Simulation summary

1. rhombohedral Na$_{3}$NO$_{3}$Se (R3c): PBEsol (remark: without LO-TO splitting) highest zone-center phonon frequency 893 cm⁻¹